First-principles data

formula & system & functional & remark & result \\
\hline
(110) face of bare tungsten & ordered monolayer of the phosphonic acid C8H19O3P (R-PO(OH)2 → RPO3H* + ½ H2, R = octyl) & BEEF-vdW on rev-vdW-DF2 geometries & this kind of calculation missed its lab check & grafting density σ with minimum energy per molecule (σ = 3.54, 4.04 or 4.72) 4.72 molecules/nm² \\
clean Cu2O(111) surface & ordered monolayer of the sulfonic acid C6H6O3S (R-SO3H → RSO3* + H*, R = phenyl, H* on a surface anion) & rev-vdW-DF2 & this kind of calculation missed its lab check; a non-stoichiometric surface may be more stable; at one density or more, not every molecule is bonded to the surface; at one density or more, protons moved, so the layer isn't quite the equation's product; at one density or more, includes a rearrangement of the surface & more stable of the coverages 3.23 and 4.84 by energy per molecule 3.23 molecules/nm² \\
bare rutile SnO2(110) & ordered monolayer of the thiol C12H26S (R-SH → RS* + H*, R = dodecyl, H* on a surface anion) & r²SCAN+rVV10 on rev-vdW-DF2 geometries & this kind of calculation missed its lab check; sensitive to the slab's thickness; at one density or more, the slab's gap closes, so charge may pass between its sides & grafting density σ with minimum energy per molecule (σ = 2.33, 3.11 or 4.66) 2.33 molecules/nm² \\
bare monoclinic WO3(001) & ordered monolayer of the thiol C2H6S (R-SH → RS* + H*, R = ethyl, H* on a surface anion) & BEEF-vdW on rev-vdW-DF2 geometries & this kind of calculation missed its lab check; at one density or more, protons moved, so the layer isn't quite the equation's product & more stable of the coverages 1.84 and 3.69 by energy per molecule 3.69 molecules/nm² \\
bare Cu(111) & ordered monolayer of the sulfonic acid C10H5F17O3S (R-SO3H → RSO3* + ½ H2, R = 1H,1H,2H,2H-perfluorodecyl) & optB88-vdW on rev-vdW-DF2 geometries & this kind of calculation missed its lab check & grafting density σ with minimum energy per molecule (σ = 2.6, 3.04 or 3.64) 3.64 molecules/nm² \\
pristine (-111) facet of monoclinic-phase HfO2 & ordered monolayer of the sulfonic acid C18H38O3S (R-SO3H → RSO3* + H*, R = octadecyl, H* on a surface anion) & BEEF-vdW on rev-vdW-DF2 geometries & this kind of calculation missed its lab check & more stable of the coverages 2.29 and 4.58 by energy per molecule 2.29 molecules/nm² \\
α-quartz SiO2(0001) slab with a geminal hydroxyl coverage of 9.7 OH/nm² & ordered monolayer of the aminosilane C22H49NSi (O-H* + R-SiMe2(NMe2) → O-SiMe2R* + HNMe2, R = octadecyl) & BEEF-vdW on rev-vdW-DF2 geometries & this kind of calculation missed its lab check & grafting density σ with minimum energy per molecule (σ = 1.95, 2.44 or 3.25) 1.95 molecules/nm² \\
(0001) face of bare cobalt & ordered monolayer of the sulfonic acid C4H10O3S (R-SO3H → RSO3* + ½ H2, R = butyl) & BEEF-vdW on rev-vdW-DF2 geometries & this kind of calculation missed its lab check & grafting density σ with minimum energy per molecule (σ = 3.17, 3.81 or 4.76) 4.76 molecules/nm² \\
bare GaN(10-10) & ordered monolayer of the thiol C8H18S (R-SH → RS* + H*, R = octyl, H* on a surface anion) & BEEF-vdW on rev-vdW-DF2 geometries & this kind of calculation missed its lab check & grafting density σ with minimum energy per molecule (σ = 2.43, 3.04 or 4.06) 2.43 molecules/nm² \\
(110) face of bare molybdenum & ordered monolayer of the thiol C4H10S (R-SH → RS* + ½ H2, R = butyl) & r²SCAN+rVV10 on rev-vdW-DF2 geometries & this kind of calculation missed its lab check & grafting density σ with minimum energy per molecule (σ = 3.58, 4.09 or 4.77) 3.58 molecules/nm² \\
hydroxylated α-Al2O3(0001), with 15.3 bridging OH per nm² & ordered monolayer of the aminosilane C12H29NSi (O-H* + R-SiMe2(NMe2) → O-SiMe2R* + HNMe2, R = octyl) & BEEF-vdW on rev-vdW-DF2 geometries & this kind of calculation missed its lab check & grafting density σ with minimum energy per molecule (σ = 2.04, 2.56 or 3.41) 2.04 molecules/nm² \\
clean TiN(100) surface & ordered monolayer of the carboxylic acid C7H6O2 (R-COOH → RCOO* + ½ H2, R = phenyl) & rev-vdW-DF2 & this kind of calculation missed its lab check & grafting density σ with minimum energy per molecule (σ = 3.2, 3.74 or 4.48) 4.48 molecules/nm² \\
(111) face of bare rhodium & ordered monolayer of the thiol C12H26S (R-SH → RS* + ½ H2, R = dodecyl) & BEEF-vdW on rev-vdW-DF2 geometries & this kind of calculation missed its lab check & grafting density σ with minimum energy per molecule (σ = 4.02, 4.6 or 5.36) 5.36 molecules/nm² \\
clean AlN(10-10) surface & ordered monolayer of the thiol C18H38S (R-SH → RS* + H*, R = octadecyl, H* on a surface anion) & r²SCAN+rVV10 on rev-vdW-DF2 geometries & this kind of calculation missed its lab check & grafting density σ with minimum energy per molecule (σ = 2.59, 3.24 or 4.32) 2.59 molecules/nm² \\
pristine (101) face of TiO2 in the anatase structure & ordered monolayer of the alcohol C8H18O (R-OH → RO* + H*, R = octyl, H* on a surface anion) & rev-vdW-DF2 & this kind of calculation missed its lab check; at one density or more, protons moved, so the layer isn't quite the equation's product & grafting density σ with minimum energy per molecule (σ = 2.58, 3.45 or 5.17) 5.17 molecules/nm² \\
(111) face of bare silver & ordered monolayer of the phosphonic acid C8H19O3P (R-PO(OH)2 → RPO3H* + ½ H2, R = octyl) & optB88-vdW on rev-vdW-DF2 geometries & this kind of calculation missed its lab check & grafting density σ with minimum energy per molecule (σ = 3.47, 3.97 or 4.63) 3.97 molecules/nm² \\
(110) face of bare tantalum & ordered monolayer of the thiol C8H18S (R-SH → RS* + ½ H2, R = octyl) & rev-vdW-DF2 & this kind of calculation missed its lab check & grafting density σ with minimum energy per molecule (σ = 3.72, 4.35 or 5.21) 3.72 molecules/nm² \\
bare Ru(0001) & ordered monolayer of the thiol C8H18S (R-SH → RS* + ½ H2, R = octyl) & optB88-vdW on rev-vdW-DF2 geometries & this kind of calculation missed its lab check & grafting density σ with minimum energy per molecule (σ = 3.97, 4.54 or 5.29) 4.54 molecules/nm² \\